Computed values

r2SCAN+U gives Co3Ti3Te2O16 (Cm) a Curie Weiss temperature of -23 K. r2SCAN+U predicts that RbCoFeF6 (P-1) has a Curie Weiss temperature of -226 K. DFT-r2SCAN predicts that NaGdHgF6 (P3) has a Curie Weiss temperature of -1.1 K. r2SCAN+U gives rhombohedral Na4Sc3CrO8 (R-3m) a Curie Weiss temperature of -7.5 K. r2SCAN+U+rVV10 gives monoclinic CoSO4·4H2O (P21/c) a Curie Weiss temperature of -0.67 K. r2SCAN+U predicts that triclinic Mg2FeWO6 (P1) (remark: Some of its fitted couplings may be false, so none of these values can be relied on) has a Curie Weiss temperature of -12 K. DFT-r2SCAN gives monoclinic Rb2MnSc2S6 (C2/m) a Curie Weiss temperature of 27 K. r2SCAN+U predicts that trigonal LiZnVF6 (P321) has a Curie Weiss temperature of 0.42 K.